formula, symmetry, system, theory, result, experiment
SrSO3, P21/m, -, PBEsol, volumetric mass density 4.006 g/cm³; average nearest-neighbour interatomic distance 1.753 Å; unit-cell edge length a 4.403 Å; lattice parameter b 5.250 Å; lattice parameter c 6.256 Å; cell angle beta (conventional cell) 106.0 °, SrSO3 (orthorhombic): density = 3.9 g/cm³
Ge2BiSbTe5, No. 1, P1 order with 44% unlike pairs, PBEsol, volumetric mass density 6.682 g/cm³; average nearest-neighbour interatomic distance 2.854 Å; unit-cell edge length a 7.358 Å; lattice parameter b 7.476 Å; lattice parameter c 11.20 Å, -
SnGe2TiO8, No. 35, -, PBEsol, volumetric mass density 5.879 g/cm³; average nearest-neighbour interatomic distance 1.914 Å; unit-cell edge length a 6.412 Å; lattice parameter b 6.456 Å; lattice parameter c 6.002 Å; avg. NN distance at the Ti site (6 neighbors) 1.960 Å, -
InYSc2N4, Pmm2, -, PBE, volumetric mass density 4.874 g/cm³; average nearest-neighbour interatomic distance 2.166 Å; unit-cell edge length a 3.819 Å; lattice parameter b 4.694 Å; lattice parameter c 6.644 Å; avg. NN distance at the Sc site (3 neighbors) 2.145 Å, -
HfZrGa, No. 46, -, LDA, volumetric mass density 9.941 g/cm³; average nearest-neighbour interatomic distance 2.755 Å; unit-cell edge length a 5.283 Å; lattice parameter b 6.549 Å; lattice parameter c 6.555 Å; avg. NN distance at the Ga site (10 neighbors) 2.779 Å, -
ordered Al1.5Ga0.5O3, No. 148, R-3 order with 50% unlike pairs, PBEsol, volumetric mass density 4.625 g/cm³; average nearest-neighbour interatomic distance 1.870 Å; unit-cell edge length a 4.833 Å; lattice parameter c 26.27 Å, -
Ga5P2As2Sb, No. 160, -, PBE, volumetric mass density 4.770 g/cm³; average nearest-neighbour interatomic distance 2.448 Å; unit-cell edge length a 4.062 Å; lattice parameter c 49.85 Å; avg. NN distance at the Ga site (4 neighbors) 2.491 Å, -
KLi2AuO2, No. 1, -, PBE, volumetric mass density 4.878 g/cm³; average nearest-neighbour interatomic distance 2.048 Å; unit-cell edge length a 5.755 Å; lattice parameter b 5.818 Å; lattice parameter c 6.325 Å, -